A neutral Ag vacancy in AgRhF6 in P-1 (Ag-rich) was studied in r²SCAN, where its formation energy equals 2.71 eV.

Mg vacancy in MgSiO3 in Pbca (site 8c at 0.14 0.12 0.51) was studied in r2SCAN with HSE06 band edges, where its emission width at 300 K (electron capture at charge -1) equals 0.87 eV.

A H-site vacancy in triclinic C₁₆H₁₆O₅S in P-1 (site 2i at 0.14 0.72 0.47, in equilibrium with the phases into which the crystal would decompose) was studied in r2SCAN+rVV10 with HSE06 band edges (remark: From another starting structure this defect rearranged the whole cell, so a lower form exists, its energies are upper limits, and its levels may be wrong), where its formation energy with Fermi level at valence band top (charge +1) equals -0.12 eV, its formation energy with Fermi level at valence band top (charge 0) equals 1.48 eV and its formation energy with Fermi level at valence band top (charge -1) equals 4.17 eV.

The (010) face of orthorhombic MoPt₂Si₃ (molybdenum platinum silicide) in Pmc2₁ (Pt-terminated, with Si beneath) was studied in r²SCAN, where its tensile surface stress averaged over directions equals 1.0 N/m.

Within r2SCAN+rVV10, tetragonal BaIrB (barium iridium boride) in P4/nmm is found to have a layer strain when freed of -0.2 %, a layer spacing in the crystal of 9.63 Å and a shortest contact between layers of 4.97 Å.

La on the Th site in β-thorium(IV) chloride was studied in r2SCAN+rVV10 with HSE06 band edges (remark: further charges may be stable), where its transition level above valence band (0/-1) equals 1.22 eV and its transition level below conduction band (0/-1) equals 4.10 eV.

The (10-10) surface of Sc2RuAl3 in P63/mmc (ending in Sc2Al over 2 Al) was studied in r²SCAN, where its tensile surface stress averaged over directions equals 1.9 N/m.

Ni on the Mo site in molybdenite (molybdenum disulphide) in P6₃/mmc (in the growth that favours it most) was studied in r2SCAN+rVV10 with HSE06 band edges, where its formation energy with Fermi level at valence band top (charge +2) equals 3.53 eV, its formation energy with Fermi level at valence band top (charge +1) equals 3.11 eV, its formation energy with Fermi level at valence band top (charge 0) equals 3.14 eV, its formation energy with Fermi level at valence band top (charge -1) equals 3.73 eV, its formation energy with Fermi level at valence band top (charge -2) equals 4.97 eV and its formation energy with Fermi level at valence band top (charge -3) equals 6.87 eV.